Calculated properties

A vacancy on Te's site in ZnTe (F-43m) (charge +2, no free-carrier scattering, 1e20 defects/cm³) was studied in HSE06 (partly with r2SCAN force constants) + T-matrix and Boltzmann transport (remark: the same calculation in r2SCAN missed its lab check on dopants that give free carriers; the defect's scattering is probably a little low; a lower structure may have been missed; this charge state may not be the stable one), where its lattice thermal conductivity (T = 300 K, boundary mean free path Λb = 20 nm) equals 1.90 W/m·K, its lattice thermal conductivity (T = 300 K, boundary mean free path Λb = 100 nm) equals 3.11 W/m·K and its lattice thermal conductivity (T = 300 K, boundary mean free path Λb = 1000 nm) equals 4.79 W/m·K.

An In atom (bonded to 5 O; 3.65 Å from the defect) at an O vacancy with one H 2.1 Å away (charge -1; as H on metal; the missing O was bonded to 3 In; the metals nearest to the vacant site are In at 1.6 Å, In at 1.8 Å, In at 2.1 Å, In at 3.6 Å and In at 3.8 Å) in amorphous In2O3 was studied in DFT (r2SCAN) (remark: such values missed their lab check, which had only other elements; a learned potential made the glass; it may ionize in a larger cell; metals trap two of the electrons, and in HSE06 such forms are almost never as stable as charge +1), where its quadrupole coupling constant C_Q of ¹¹⁵In equals 226 MHz and its EFG tensor asymmetry equals 0.50.